{"formula": "W3Fe5", "sg": "P4/mmm", "case": "at 4.5 GPa", "xc": "MACE-MPA-0 (machine-learned potential)", "minimum optical phonon frequency ω_min at the Γ point (imaginary modes negative) [1/cm]": 68.11}
{"formula": "Y3Co2Ga", "sg": "P4/mmm", "xc": "SevenNet-l3i5 (machine-learned potential)", "minimum optical phonon frequency ω_min at the Γ point (imaginary modes negative) [1/cm]": 16.59}